{"formula": "Sr4BiO7", "sg": "P21, #4", "xc": "Meep, on r2SCAN with the gap of HSE06", "extinction ratio of the wire-grid polarizer at 248 nm [dB]": 8.6, "wire grid polariser transmission at 248 nm [%]": 69}